When the band of the Co-C stretch of CH bonded to two C and Co (mixed with the skeletal bend at CH bonded to two C and Co; one mode per cell) at the reacting site after the step CoCp(CO)2 → Co(C5H5)(CO)* + CO* on clean (0001) surface of ruthenium (A_cell = 1.0 nm²) is calculated with GGA-PBEsol (remark: not checked against measurements; the product may have lower forms), the infrared intensity (per cell, field normal to the surface) is 0.0 km/mol. When the band of the bend of OH bonded to two Hf (the higher in wavenumber of 2 such; one mode per cell) at the reacting site before the step N-H* + SiMe3(NMe2) → N-SiMe3* + HNMe2 on aminated monoclinic HfO2(001), with 3.8 bridging NH2 and 3.8 bridging OH per nm² (1.1 nm² cell) is calculated with GGA-PBEsol (remark: not checked against measurements), the infrared intensity (per cell, field normal to the surface) is 0.1 km/mol. We ran GGA-PBEsol on the band of the bend of OH bonded to Si (mixed with the motion of the slab's own bonds; the lower in wavenumber of 2 such; one mode per cell) at the reacting site after the step Mo(CO)6 → Mo(CO)5* + CO on α-cristobalite SiO2(101) with 4.9 single silanols per nm² (1.6 nm² cell) (remark: not checked against measurements; the product may have lower forms; less sure, as it couples to atoms that were held) and found that its infrared intensity (per cell, field normal to the surface) is 36 km/mol. We ran r²SCAN+rVV10 on the band of the symmetric C-H stretch of CH3 bonded to Si (3 modes per cell) at the reacting site before the step O-SiMe3* + ZnEt2 → O-ZnEt* + SiMe3Et (earlier: SiMe3(NMe2) binds at O-H and loses NMe2 as HNMe2) on hydroxylated α-Al2O3(0001), with 15.3 bridging OH per nm² (1.4 nm² cell) (remark: not checked against measurements) and found that its infrared intensity (per cell, field normal to the surface) is 2.7 km/mol. When the band of the O-H stretch of OH bonded to two Zn (one mode per cell) at the reacting site before the step O-H* + O-ZnEt* → (O)2Zn* + C2H6 (earlier: ZnEt2 binds at O-H and loses Et as C2H6) on a-InGaZnO4 surface at a coverage of 6.9 OH/nm² (A_cell = 1.2 nm²) is calculated with r²SCAN+rVV10 (remark: not checked against measurements; one small patch, and a learned potential made the glass), the infrared intensity (per cell, field normal to the surface) is 11 km/mol. We ran GGA-PBEsol on the band of the Si-N stretch of NH2 bonded to Si (mixed with the motion of the slab's own bonds; 5 modes per cell) at the reacting site before the step N-H* + Hf(NEtMe)4 → N-Hf(NEtMe)3* + HNEtMe on β-Si3N4(0001) with 6.0 NH2 and 6.0 NH per nm² (1.5 nm² cell) (remark: not checked against measurements; rough, from few k-points) and found that its infrared intensity (per cell, summed over both in-plane directions) is 430 km/mol. We ran rev-vdW-DF2 on the band of the bend of OH bonded to three Mg (the highest in wavenumber of 4 such; one mode per cell) at the reacting site after the step O-H* + Hf(NMe2)4 → O-Hf(NMe2)3* + HNMe2 on hydroxylated MgO(111) surface (13.1 bridging OH/nm²) (A_cell = 0.9 nm²) (remark: not checked against measurements; the product may have lower forms) and found that its infrared intensity (per cell, field normal to the surface) is 12 km/mol. We ran r²SCAN+rVV10 on the band of the antisymmetric C-H stretch of CH3 bonded to N (2 modes per cell) at the reacting site after the step Ge-H* + SiMe3(NMe2) → Ge-NMe2* + SiHMe3 on Ge(100)-(2×1), with one H on each dimer atom (1.3 nm² cell) (remark: not checked against measurements; the product may have lower forms) and found that its infrared intensity (per cell, field normal to the surface) is 12 km/mol. When the band of the Si-H stretch of SiH bonded to three Si (6 modes per cell) at the reacting site before the step Si-H* + Ru(EtCp)(dmpd) → Si-Ru(EtCp)* + Hdmpd (dmpd = 2,4-dimethylpentadienyl) on H-terminated Si(100)-(2×1) (one H per dimer atom) (A_cell = 1.2 nm²) is calculated with rev-vdW-DF2 (remark: not checked against measurements), the infrared intensity (per cell, field normal to the surface) is 100 km/mol. We ran r²SCAN+rVV10 on the band of the antisymmetric Mo-O stretch of O bonded to In and Mo (2 modes per cell) at the reacting site after the step MoO2Cl2 → MoO2Cl* + Cl* on bare cubic bixbyite In2O3(111) (A_cell = 1.8 nm²) (remark: not checked against measurements; other bonds also changed, which the equation doesn't show; noisy force constants; the product may have lower forms) and found that its infrared intensity (per cell, field normal to the surface) is 1.2 km/mol. When the band of the Si-H stretch of SiH bonded to four Mo (one mode per cell) at the reacting site after the step SiH2Cl* → SiH2* + Cl* (earlier: SiH2Cl2 dissociates at its bond to Cl) on clean (110) surface of molybdenum (A_cell = 1.1 nm²) is calculated with GGA-PBEsol (remark: not checked against measurements; the product may have lower forms), the infrared intensity (per cell, field normal to the surface) is 27 km/mol. When the band of the C-H stretch of CH bonded to two C and Ru (5 modes per cell) at the reacting site after the step RuCp2 → Ru(C5H5)* + C5H5* on clean (111) surface of iridium (A_cell = 1.0 nm²) is calculated with r²SCAN+rVV10 (remark: not checked against measurements; the product may have lower forms), the infrared intensity (per cell, field normal to the surface) is 1.9 km/mol.